Simulation summary

Q: What does DFT-r2SCAN give for trigonal Fe7Co2 (P-3m1)?
A: The lowest q = 0 optical phonon frequency ν_opt (minus sign if imaginary) is 152.7 cm-1.

Q: What does SevenNet-l3i5 (machine-learned potential) give for Ir3CoSi2 (Pmc21)?
A: The lowest q = 0 optical phonon frequency ν_opt (minus sign if imaginary) is 70.62 cm-1.

Q: What does PET-OMAD-S (machine-learned potential) give for orthorhombic silver antimony sulfide (Pnma)?
A: The lowest q = 0 optical phonon frequency ν_opt (minus sign if imaginary) is 19.63 cm-1.

Task: estimate the PET-OMat-S (machine-learned potential) result for rhombohedral AgSn2Sb (R-3m).
Answer: lowest q = 0 optical phonon frequency ν_opt (minus sign if imaginary) 72.26 cm-1

Q: What does DFT-PBEsol give for tetragonal VNi8 (I4/mmm)?
A: The lowest q = 0 optical phonon frequency ν_opt (minus sign if imaginary) is 184.6 cm-1.

Task: estimate the DFT-PBEsol result for tetragonal Sr4BiTe2Br (I4/mmm).
Answer: lowest q = 0 optical phonon frequency ν_opt (minus sign if imaginary) 43.71 cm-1

Q: What does MACE-MPA-0 (machine-learned potential) give for tetragonal MnAu4Ag (P4/mmm) (remark: not the ground state)?
A: The lowest q = 0 optical phonon frequency ν_opt (minus sign if imaginary) is 51.39 cm-1.

Task: estimate the DFT-PBEsol result for tetragonal CaMnRuSi2 (I-4m2).
Answer: lowest q = 0 optical phonon frequency ν_opt (minus sign if imaginary) 166.1 cm-1

Task: estimate the PET-OMat-S (machine-learned potential) result for rhombohedral Mn2ZnC (R-3m).
Answer: lowest q = 0 optical phonon frequency ν_opt (minus sign if imaginary) 119.4 cm-1

Q: What does DFT-PBEsol give for tetragonal MgZrSn (P4/nmm)?
A: The lowest q = 0 optical phonon frequency ν_opt (minus sign if imaginary) is 63.46 cm-1.

Q: What does DFT-PBEsol give for hexagonal Nb2Mn3Al (P63/mmc)?
A: The lowest q = 0 optical phonon frequency ν_opt (minus sign if imaginary) is 87.76 cm-1.

Q: What does DFT-PBEsol give for hexagonal BaPdP (P63/mmc)?
A: The lowest q = 0 optical phonon frequency ν_opt (minus sign if imaginary) is 65.17 cm-1.

Q: What does MACE-MPA-0 (machine-learned potential) give for tetragonal LaPd4In2 (I4/mmm)?
A: The lowest q = 0 optical phonon frequency ν_opt (minus sign if imaginary) is 54.29 cm-1.

Q: What does DFT-PBEsol give for Ti2TaGe6 (C222)?
A: The lowest q = 0 optical phonon frequency ν_opt (minus sign if imaginary) is 91.23 cm-1.

Q: What does PET-OMAD-S (machine-learned potential) give for orthorhombic Sr3Mg2Au3Sn (Amm2)?
A: The lowest q = 0 optical phonon frequency ν_opt (minus sign if imaginary) is 47.46 cm-1.

Task: estimate the PET-OMat-S (machine-learned potential) result for TiPd2Sn (I4/mmm).
Answer: lowest q = 0 optical phonon frequency ν_opt (minus sign if imaginary) 94.24 cm-1

Q: What does DFT-PBEsol give for Ca5RhPd4 (P4/mmm)?
A: The lowest q = 0 optical phonon frequency ν_opt (minus sign if imaginary) is 45.43 cm-1.

Task: estimate the EAM (force field) result for hexagonal Ta2CoAl3 (P63/mmc) (remark: doubtful: it relaxed to a cell whose proportions differ from the given one's by over 8%).
Answer: lowest q = 0 optical phonon frequency ν_opt (minus sign if imaginary) -64.64 cm-1

Q: What does PET-OMAD-S (machine-learned potential) give for HgSnS (P3m1)?
A: The lowest q = 0 optical phonon frequency ν_opt (minus sign if imaginary) is 71.56 cm-1.

Q: What does PET-OMat-S (machine-learned potential) give for tetragonal KNa2CrO4 (I-42m)?
A: The lowest q = 0 optical phonon frequency ν_opt (minus sign if imaginary) is 103.9 cm-1.

Task: estimate the SevenNet-l3i5 (machine-learned potential) result for tetragonal Co4Cu (I4/m).
Answer: lowest q = 0 optical phonon frequency ν_opt (minus sign if imaginary) 156.3 cm-1

Task: estimate the PET-OMat-S (machine-learned potential) result for orthorhombic PtSnSe (Pca21).
Answer: lowest q = 0 optical phonon frequency ν_opt (minus sign if imaginary) 72.24 cm-1

Task: estimate the PET-OMAD-S (machine-learned potential) result for tetragonal V4Pt5Au (P4/mmm).
Answer: lowest q = 0 optical phonon frequency ν_opt (minus sign if imaginary) 38.84 cm-1

Q: What does PET-OMat-S (machine-learned potential) give for Hf5Co4Pd (P4/mmm)?
A: The lowest q = 0 optical phonon frequency ν_opt (minus sign if imaginary) is 33.90 cm-1.

Task: estimate the DFT-PBEsol result for LaNi2Ga (P63/mmc).
Answer: lowest q = 0 optical phonon frequency ν_opt (minus sign if imaginary) 49.11 cm-1

Q: What does DFT-PBEsol give for tetragonal Au5Ag4Zn (P4/mmm)?
A: The lowest q = 0 optical phonon frequency ν_opt (minus sign if imaginary) is 28.91 cm-1.

Task: estimate the PET-MAD-S 1.6+D3(BJ) (machine-learned potential) result for trigonal PoSbBr (P3m1).
Answer: lowest q = 0 optical phonon frequency ν_opt (minus sign if imaginary) 61.89 cm-1

Q: What does PET-OMat-S (machine-learned potential) give for tetragonal Rh5Pt2 (I4/mmm)?
A: The lowest q = 0 optical phonon frequency ν_opt (minus sign if imaginary) is 61.92 cm-1.

Task: estimate the PET-MAD-S 1.6 (machine-learned potential) result for orthorhombic Pd2Bi (Cmc21).
Answer: lowest q = 0 optical phonon frequency ν_opt (minus sign if imaginary) 36.23 cm-1

Q: What does MACE-MPA-0 (machine-learned potential) give for cubic MnRhCoGa (F-43m)?
A: The lowest q = 0 optical phonon frequency ν_opt (minus sign if imaginary) is 194.9 cm-1.

Q: What does DFT-PBEsol give for cubic SnPtGe (F-43m)?
A: The lowest q = 0 optical phonon frequency ν_opt (minus sign if imaginary) is 137.4 cm-1.

Task: estimate the PET-OMat-S (machine-learned potential) result for monoclinic Y2NiF8 (C2/m).
Answer: lowest q = 0 optical phonon frequency ν_opt (minus sign if imaginary) 102.7 cm-1